First-principles data

Compound	Space group	Case	Theory	Volume [Å³ per atom]
HfZr2TiO8	I-4	(001) biaxial strain, ε = +3%	DFT-PBEsol	11.3